[GW (G₀W₀@PBEsol)] hexagonal lanthanum sesquioxide in P-3m1, No. 164, (0001) plane strained biaxially by +2.25%, remaining dimensions unchanged: theoretical band-gap energy = 5.2 eV; vs experiment: unstrained La2O3 (P-3m1): band gap = 5.4 eV